Simulation summary

| Formula | Space group | System | Theory | Remark | Result | expt. |
|---|---|---|---|---|---|---|
| Ga₂Mn | P4/mmm | - | DFT (r2SCAN) | - | bulk modulus 78 GPa | - |
| SrZnS₂O₆ | P2₁/c | - | G0W0 from r2SCAN (with r2SCAN's spin-orbit coupling added) | - | calculated least direct gap by G0W0 with spin-orbit coupling 8.36 eV; calculated excess of the least direct gap over the band gap by G0W0 with spin-orbit coupling 0.00 eV | - |
| orthorhombic SnSe | Pnma | - | r2SCAN+rVV10 | - | density 6.04 g/cm³; energy above competing phases -91 meV/atom; cohesive energy 3.56 eV/atom | density = 6.179 g/cm³, cohesive energy = 619 kJ/mol (heats of formation) |
| Mg2O(SO4) | C2/m | - | r2SCAN+rVV10 | - | volume 12.4 Å³/atom | - |
| ordered Sn₀.₅Ge₀.₅S₂ (110) surface | I-4 | - | r2SCAN+rVV10 | - | surface energy 0.51 J/m2 | - |
| SnAl₄C₄ | P6₃mc | - | hybrid DFT (HSE06) | - | calculated least direct gap 2.39 eV; calculated band gap with spin-orbit coupling 1.43 eV | - |
| YBa₃O₄ | C2/m | - | DFT (r2SCAN) | with most of the surface rearranged | elongation of the equilibrium shape 1.43; flatness of the equilibrium shape 1.366; share of the equilibrium shape on its main form of face 55 %; mean surface energy of the equilibrium shape 0.35 J/m²; formation energy of a 5 nm particle -2.823 eV per atom; sphericity of the equilibrium shape 0.85 | - |
| SbAsSe₃ | P2₁/c | neutral Se vacancy | DFT (r2SCAN) | - | change of the net moment by a vacancy 0.00 μB | - |